First-principles data

Q: What does r²SCAN+rVV10 give for CoPt₄Cu₅ (100) (P-1) (film thickness 8.5 Å)?
A: The magnetic moment per atom is 0.30 Bohr magnetons per atom.

Task: estimate the HSE06+D3(BJ) result for a nanosheet of Hf₂Zr₂VSe₁₀ (C2/m) (1L).
Answer: magnetic moment per atom 0.07 Bohr magnetons per atom

Q: What does DFT-HSE06 give for the (001) surface of VAu8 (I4/mmm) (8.0 Å film) (remark: not the ground state)?
A: The magnetic moment per atom is 0.35 Bohr magnetons per atom.

Q: What does BLYP give for the (110) surface of YCrO4 (I41/amd) (5.0 Å film)?
A: The magnetic moment per atom is 0.17 Bohr magnetons per atom.

Q: What does DFT-r2SCAN give for TiInAl₂N₄ (Pm)?
A: The magnetic moment per atom is 0.11 Bohr magnetons per atom.

Task: estimate the DFT-PBEsol result for the (001) surface of wolframite-type NiMoO4 (P2/c) (7.3 Å film) (remark: not the ground state).
Answer: magnetic moment per atom 0.33 Bohr magnetons per atom

Task: estimate the TM result for a film with its surfaces parallel to the (10-11) planes of Co₂PtNi₂ (approximately 9 Å thick, indexed in the unit cell of the ordered structure).
Answer: magnetic moment per atom 1.08 Bohr magnetons per atom

Task: estimate the HISS result for Cs₄RuO₄ (010) (C2/m) (film thickness 13.2 Å).
Answer: magnetic moment per atom 0.22 Bohr magnetons per atom

Q: What does DFT-r2SCAN give for a film with its surfaces parallel to the (11-20) planes of TaNi₂P₂ (thickness: approx. 15 Å, indexing: ordered cell, substitution: Co for outermost Ni)?
A: The magnetic moment per atom is 0.15 Bohr magnetons per atom.

Q: What does DFT-PBEsol give for the (100) surface of Cs2IrCl4Br2 (I4/mmm) (11.1 Å film)?
A: The magnetic moment per atom is 0.11 Bohr magnetons per atom.

Q: What does HISS give for SrMn₂F₆ (10-11) (P-31m) (film thickness 3.5 Å)?
A: The magnetic moment per atom is 1.11 Bohr magnetons per atom.

Q: What does BEEF-vdW give for Pt₂NiAg (11-20) (R-3m) (film thickness 8.2 Å)?
A: The magnetic moment per atom is 0.37 Bohr magnetons per atom.